HfTiN (Pmn21), (010) surface, 10.3 Å film by PET-OMat-S (machine-learned potential) → surface energy γ 2.31 J/m2
CuSn₄, slab model of the (110) surface, thickness t ≈ 8 Å by DFT-PBEsol → workfunction 4.11 eV
TaNbAsP (Imm2), (100) surface, 8.4 Å film by DFT-PBEsol → surface energy γ 2.72 J/m2
B1 columbium carbide(001) surface, film thickness 11.2 Å by DFT-PBE → surface energy γ 1.42 J/m2 [observed: NbC (Fm-3m): mean surface energy 2.35 J/m²]
rock-salt barium monoselenide(001) surface (No. 225), film thickness 16.7 Å by DFT-PBE → E_vac − E_VBM 4.25 eV [observed: BaSe (cubic, Fm-3m): ionisation energy 4.7 eV (298 K, photoelectric threshold)]
ditantalum pentoxide (Ta₂O₅) (No. 65), (010) face, film thickness 13.0 Å by DFT-PBEsol → E_vac − E_VBM 5.64 eV
HfSn₃Se₃S₅, nanosheet by DFT-PBE → electron affinity (EA) 5.74 eV
Hf₂TiC₃(101̄0) surface (No. 164), film thickness 5.6 Å by DFT-PBE → DOS within ~0.2 eV of E_F 0.530 states/eV per atom
Ga2TeSe (P-6m2), neutral Se-on-Te antisite, 32-atom cell by DFT (LDA) → computed energy of the lowest unoccupied state relative to the highest occupied state 0.039 eV
PtTe(101̄1) surface (No. 166), film thickness 13.5 Å by DFT-PBEsol → surface energy γ 0.91 J/m2
aluminum orthotantalate (AlTaO₄) (No. 15) by HSE06@PBE → computed E_g (direct) 5.330 eV
strontium dihydride (SrH₂), slab model of the (001) surface, t ≈ 14 Å, outermost H atoms replaced with Cl by r2SCAN+D4 → E_vac − E_VBM 5.85 eV